Calculated properties

r²SCAN gives CuAl₃ (space group C2/m, monoclinic) a density of states N(E) averaged over approximately EF ± 0.2 eV of 0.332 states/eV per atom.

PBEsol predicts that the HfZrSi₂(010) surface (space group P2₁/c, monoclinic) (t_film = 13.8 Å) has a density of states N(E) averaged over approximately EF ± 0.2 eV of 0.484 states/eV per atom.

PBE predicts that the MnNi₂Ge₂(001) surface (space group Cmcm, orthorhombic) (t_film = 5.0 Å) has a density of states N(E) averaged over approximately EF ± 0.2 eV of 1.005 states/eV per atom, a spin polarization P close to the Fermi level of -34.19 % and a highest spin magnetic moment among all atomic sites of 3.291 Bohr magnetons.

LDA gives the CdAl₂(100) surface (space group Immm, orthorhombic) (t_film = 13.0 Å) (remark: doubtful) a density of states N(E) averaged over approximately EF ± 0.2 eV of 0.376 states/eV per atom.

r²SCAN gives the Co₄SiGe₃(010) surface (space group Cm, monoclinic) (t_film = 7.3 Å) a density of states N(E) averaged over approximately EF ± 0.2 eV of 0.739 states/eV per atom.

PBE gives a (001)-oriented slab of nickel monohydride (NiH) (thickness ≈ 9 Å, V substituted for the outermost Ni) a density of states N(E) averaged over approximately EF ± 0.2 eV of 0.690 states/eV per atom.

r²SCAN gives the D03 Mg₃La(110) surface (t_film = 7.9 Å) a density of states N(E) averaged over approximately EF ± 0.2 eV of 0.722 states/eV per atom.

PBEsol gives the (10-10) surface of Au3CuSn4 (space group P-3m1) (11.1 Å film) a density of states N(E) averaged over approximately EF ± 0.2 eV of 0.478 states/eV per atom.

PBEsol predicts that Pt₂CdZn (space group P4/mmm, tetragonal) has a density of states N(E) averaged over approximately EF ± 0.2 eV of 0.234 states/eV per atom and an avg. Fermi velocity vF of 10.46 10⁵ m/s.

r²SCAN predicts that the HfNiGeSi(010) surface (space group P2₁/m, monoclinic) (t_film = 5.5 Å) has a density of states N(E) averaged over approximately EF ± 0.2 eV of 0.640 states/eV per atom.

r²SCAN gives a (010) slab of iron tetraboride (FeB₄) (space group Pnnm, orthorhombic) (t_film = 5.3 Å) a density of states N(E) averaged over approximately EF ± 0.2 eV of 0.439 states/eV per atom.

PBEsol gives the (100) surface of WFeCo2P2 (space group Pmn21) (3.6 Å film) a density of states N(E) averaged over approximately EF ± 0.2 eV of 1.032 states/eV per atom, a spin polarization P close to the Fermi level of -31.12 % and a highest spin magnetic moment among all atomic sites of 2.152 Bohr magnetons.

LDA gives the TaW₂(001) surface (space group Fmmm, orthorhombic) (t_film = 6.7 Å) a density of states N(E) averaged over approximately EF ± 0.2 eV of 0.949 states/eV per atom.

PBEsol predicts that the (11-20) surface of WC-type NbN (space group P-6m2) (4.4 Å film) has a density of states N(E) averaged over approximately EF ± 0.2 eV of 0.817 states/eV per atom.

LDA gives the CrB-type nickel monoboride(001) surface (t_film = 8.9 Å) a density of states N(E) averaged over approximately EF ± 0.2 eV of 0.281 states/eV per atom.

PBE predicts that WMo₄ (space group Fmmm, orthorhombic) has a density of states N(E) averaged over approximately EF ± 0.2 eV of 0.587 states/eV per atom.

WC predicts that the TiNbSiGe(010) surface (space group Cm, monoclinic) (t_film = 9.1 Å) has a density of states N(E) averaged over approximately EF ± 0.2 eV of 0.538 states/eV per atom.

PBEsol gives the Au₃Cu(110) surface (space group P4/mmm, tetragonal) (t_film = 8.1 Å) a density of states N(E) averaged over approximately EF ± 0.2 eV of 0.324 states/eV per atom.

PBE gives the HfZr₂CN₂(010) surface (space group Imm2, orthorhombic) (t_film = 4.6 Å) a density of states N(E) averaged over approximately EF ± 0.2 eV of 0.511 states/eV per atom.

PBEsol gives the (10-10) surface of HfTiC2 (space group R-3m) (4.6 Å film) a density of states N(E) averaged over approximately EF ± 0.2 eV of 0.742 states/eV per atom.

r²SCAN predicts that VSnSe₄ (space group C2/m, monoclinic) has a density of states N(E) averaged over approximately EF ± 0.2 eV of 0.547 states/eV per atom, a spin polarization P close to the Fermi level of 49.95 % and a highest spin magnetic moment among all atomic sites of 1.442 Bohr magnetons.

PBE gives the Ti₃Nb(100) surface (space group I4/mmm, tetragonal) (t_film = 4.0 Å) a density of states N(E) averaged over approximately EF ± 0.2 eV of 1.459 states/eV per atom.

r²SCAN predicts that the IrPt(010) surface (space group Pmmn, orthorhombic) (t_film = 7.7 Å) has a density of states N(E) averaged over approximately EF ± 0.2 eV of 1.284 states/eV per atom.

r²SCAN gives the Y₂Re₂AlSb(010) surface (space group Amm2, orthorhombic) (t_film = 6.3 Å) a density of states N(E) averaged over approximately EF ± 0.2 eV of 0.646 states/eV per atom.

PBE+D3+U predicts that a 2D form of CuSn₃O₄ (space group Pmm2, orthorhombic) (layer count 3) has a density of states N(E) averaged over approximately EF ± 0.2 eV of 0.219 states/eV per atom.

rev-vdW-DF2 gives HfSnSe₂Te₂ (space group Pm, monoclinic) a density of states N(E) averaged over approximately EF ± 0.2 eV of 0.284 states/eV per atom.

LDA gives a sheet of HfZrSe2Te2 (space group Pm) (1 layer) (remark: doubtful: differences from other cells or methods may come from unequal k-meshes, smearings or other settings) a density of states N(E) averaged over approximately EF ± 0.2 eV of 0.198 states/eV per atom.

PBE gives a (100)-oriented slab of nickel monosilicide (NiSi) (around 8 Å in thickness) a density of states N(E) averaged over approximately EF ± 0.2 eV of 0.578 states/eV per atom.

MS2 gives the Ta₂NbC₃(010) surface (space group Immm, orthorhombic) (t_film = 9.0 Å) a density of states N(E) averaged over approximately EF ± 0.2 eV of 0.323 states/eV per atom.

PBEsol gives the PdMg₃(111) surface (space group Pm3̄m, cubic) (t_film = 9.6 Å) (remark: doubtful) a density of states N(E) averaged over approximately EF ± 0.2 eV of 0.467 states/eV per atom.

WC predicts that a (101̄0) slab of hafnium monosilicide (HfSi) (space group P6₃/mmc, hexagonal) (t_film = 9.7 Å) has a density of states N(E) averaged over approximately EF ± 0.2 eV of 0.318 states/eV per atom.

PBE gives VRuN (space group I4̄m2, tetragonal) a density of states N(E) averaged over approximately EF ± 0.2 eV of 0.837 states/eV per atom.